| formula | symmetry | method | remark | result |
|---|---|---|---|---|
| trigonal Ca2IrZn6 | P-3m1 | r²SCAN | metallic, and in good metals electrons carry most of the heat | electronic thermal conductivity by Wiedemann Franz at 300 K 36 W/(m K); bulk over shear modulus 2.76; longitudinal sound speed 4.03 km/s; transverse sound speed 1.99 km/s; mean sound speed 2.24 km/s; Debye temperature 255 K; minimum lattice thermal conductivity 0.66 W/(m K) |
| tetragonal Mg4In | I4/m | r²SCAN | - | mean Bader charge (Mg) 0.79 e; mean Bader charge (In) -3.17 e |